DFT results

Q: What does r²SCAN+D4 give for C2H4N2S2 (space group P21/c) (at 4 GPa) (remark: doubtful)?
A: The average electron effective mass is 1.87 m₀.

Task: estimate the rVV10 result for C6H6ClN (space group P21/m).
Answer: average electron effective mass 3.72 m₀

Task: estimate the r²SCAN result for Sr2CuInO3S (space group No. 129).
Answer: average electron effective mass 0.26 m₀

Task: estimate the r²SCAN result for ordered Ga0.875Al0.125N (space group No. 8) (at 2 GPa).
Answer: average electron effective mass 0.20 m₀